Calculated properties

| formula | symmetry | method | energy by which the lowest direct gap exceeds the band gap with the DD-r2SCANH functional [eV] |
|---|---|---|---|
| CsZn2AlTe4 | P2/c | DD-r2SCANH with spin-orbit coupling | 0.00 |